crystal  space group  theory  result
CaNi4Al8  I4/mmm  r²SCAN  Drude plasma frequency 4.09 eV; v_F,rms 5.52 ×10⁵ m/s; product of resistivity and mean free path 18.1 ×10⁻¹⁶ Ω m²; smallest principal plasma frequency 3.50 eV; maximum plasma frequency 4.36 eV; best-axis ρλ 16.6 ×10⁻¹⁶ Ω m²
Sc10C3Sb4  I4/mmm  r²SCAN  Drude plasma frequency 2.99 eV; v_F,rms 3.02 ×10⁵ m/s; product of resistivity and mean free path 18.2 ×10⁻¹⁶ Ω m²; smallest principal plasma frequency 1.84 eV; maximum plasma frequency 3.42 eV; best-axis ρλ 13.9 ×10⁻¹⁶ Ω m²
Zr3C2Bi  P63/mmc  r²SCAN  Drude plasma frequency 5.09 eV; v_F,rms 7.33 ×10⁵ m/s; product of resistivity and mean free path 14.4 ×10⁻¹⁶ Ω m²; smallest principal plasma frequency 2.70 eV; maximum plasma frequency 5.94 eV; best-axis ρλ 10.7 ×10⁻¹⁶ Ω m²
RuPdAl2  Fm-3m  r²SCAN  Drude plasma frequency 4.99 eV; v_F,rms 5.96 ×10⁵ m/s; product of resistivity and mean free path 14.6 ×10⁻¹⁶ Ω m²
HfTiMn  Amm2  r²SCAN  Drude plasma frequency 1.38 eV; v_F,rms 1.11 ×10⁵ m/s; product of resistivity and mean free path 32.2 ×10⁻¹⁶ Ω m²; smallest principal plasma frequency 1.34 eV; maximum plasma frequency 1.41 eV; best-axis ρλ 30.6 ×10⁻¹⁶ Ω m²
Ca7Sn3O2  Cmmm  r²SCAN  Drude plasma frequency 1.89 eV; v_F,rms 3.01 ×10⁵ m/s; product of resistivity and mean free path 45.2 ×10⁻¹⁶ Ω m²; smallest principal plasma frequency 1.25 eV; maximum plasma frequency 2.55 eV; best-axis ρλ 22.9 ×10⁻¹⁶ Ω m²
TiMo3  P21/m  r²SCAN  Drude plasma frequency 5.35 eV; v_F,rms 5.53 ×10⁵ m/s; product of resistivity and mean free path 10.1 ×10⁻¹⁶ Ω m²; smallest principal plasma frequency 4.85 eV; maximum plasma frequency 5.73 eV; best-axis ρλ 8.67 ×10⁻¹⁶ Ω m²
Y3Ni4Sn4  Immm  r²SCAN  Drude plasma frequency 3.78 eV; v_F,rms 4.15 ×10⁵ m/s; product of resistivity and mean free path 14.8 ×10⁻¹⁶ Ω m²; smallest principal plasma frequency 2.73 eV; maximum plasma frequency 4.69 eV; best-axis ρλ 9.16 ×10⁻¹⁶ Ω m²
NaBaIr  R-3m  r²SCAN  Drude plasma frequency 3.22 eV; v_F,rms 4.95 ×10⁵ m/s; product of resistivity and mean free path 25.6 ×10⁻¹⁶ Ω m²; smallest principal plasma frequency 0.43 eV; maximum plasma frequency 3.93 eV; best-axis ρλ 17.2 ×10⁻¹⁶ Ω m²
PaHTeBr  R3m  r2SCAN+rVV10  Drude plasma frequency 0.64 eV; v_F,rms 0.83 ×10⁵ m/s; product of resistivity and mean free path 130 ×10⁻¹⁶ Ω m²; smallest principal plasma frequency 0.28 eV; maximum plasma frequency 0.76 eV; best-axis ρλ 104 ×10⁻¹⁶ Ω m²
NiGeP3  Cc  r²SCAN  Drude plasma frequency 3.72 eV; v_F,rms 5.17 ×10⁵ m/s; product of resistivity and mean free path 20.0 ×10⁻¹⁶ Ω m²; smallest principal plasma frequency 2.87 eV; maximum plasma frequency 4.32 eV; best-axis ρλ 15.2 ×10⁻¹⁶ Ω m²
Cu3Ti4O12  Im-3  r²SCAN  Drude plasma frequency 1.71 eV; v_F,rms 2.19 ×10⁵ m/s; product of resistivity and mean free path 37.6 ×10⁻¹⁶ Ω m²; degree of spin polarization of the current 99 %